DFT results

VIrO4 (P2_12_12) | r2SCAN meta-GGA | formation energy: -1.74 eV/atom
AlCd2LiS4 (I-42m) | r2SCAN meta-GGA | electronic permittivity by r2SCAN: 4.68